DFT results

Task: estimate the PET-MAD-S 1.6 (machine-learned potential) result for TaP (I41md, No. 109) (-1.2% [001] uniaxial strain).
Answer: lowest zone-center optical phonon frequency (negative if imaginary) 129.9 1/cm